Computed values

r2SCAN with spin–orbit coupling run on PdPt9V2 (#123) finished: MCA constant = 2.90 MJ/m³, magneto-crystalline anisotropy energy E_MCA = 1.6 meV per magnetic atom